First-principles data

| Formula | Symmetry | System | Functional | Remark | Result |
|---|---|---|---|---|---|
| GeSn2N4 | P21/m | - | DFT-PBEsol | - | mean electron effective mass 0.13 m_e |
| GaAlN2 | P3m1 | -3% biaxial strain in the (0001) plane | GLLB-SC | - | hole mass (harmonic mean over directions) 0.712 m_e |
| ThCr2Si2-type PrCo2Si2 | - | -1.6% biaxial strain in the (001) plane | DFT-PBE | doubtful: the cells may be in different spin or electronic states, so their differences needn't come from the stated change | density of states within about 0.2 eV of the Fermi level 2.715 states/eV per atom; spin polarisation near the Fermi level 78.81 %; largest spin moment on one atom 1.782 μB; energy relative to the unstrained cell 45.01 meV/atom; mean in-plane stress, positive in tension -2.446 GPa |
| MoSeS | P-6m2 | - | PET-MAD-S 1.6+D3(BJ) (machine-learned potential) | - | volume 19.2 Å³/atom |